First-principles data

crystal, symmetry, system, functional, remark, "Vineyard prefactor of the jump rate, basal-plane hop [THz]"
molybdenum disilicide, #139, V_Mo-V_Si divacancy, r2SCAN, "not checked against measurements; a lower path may exist; uses lower magnetic states in which it wasn't relaxed; an unusually large prefactor, for which the harmonic approximation is untested", 1700